At the DFT-HSE06 level, cubic Mg3VO4 in Pm-3m, cubic shows a computed smallest direct gap of 3.36 eV.
According to DFT-HSE06, monoclinic Ra2Ca(BO3)2 in C2/m, monoclinic has a computed smallest direct gap of 5.81 eV, a computed Eg^SOC of 5.80 eV and a computed lowest direct energy gap with spin–orbit effects of 5.82 eV.
At the DFT-HSE06 level, trigonal K3Ag(SO4)2 in P-3m1, trigonal shows a computed smallest direct gap of 5.71 eV and a computed Eg^SOC of 5.52 eV.
According to DFT-HSE06, ZnTiSn(PO4)3 in R3c has a computed smallest direct gap of 2.20 eV and a computed Eg^SOC of 2.20 eV.